r²SCAN gives Zr substituting for Ti in SrTiIr (P4/nmm) (1 in 8) a lattice constant a of 4.318 Å, a lattice constant c of 8.309 Å, a mean distance from the doped site to its 4 nearest neighbours of 2.622 Å and a change in volume per atom of 0.250 %.
HSE predicts that a Sn_{Sb} center in Cu₂AgSbSe₄ (I4̄2m, no. 121) (1 out of 4) has a density of states within about 0.4 eV of the Fermi level of 0.256 states/eV per atom.
BEEF-vdW gives pyrochlore lanthanum stannate a calculated widest gap near the Fermi level of 3.071 eV and a calculated gap between filled and empty levels of 3.071 eV. Measurements on it find an optical gap of 3.93 eV (cubic, hydrothermal powder, 13 nm crystallites, from absorption edge, UV-vis diffuse reflectance).
GGA-PBEsol predicts that Mg2TiCuZn2CdSi2 (Amm2) has a formation energy of -0.17 eV per atom.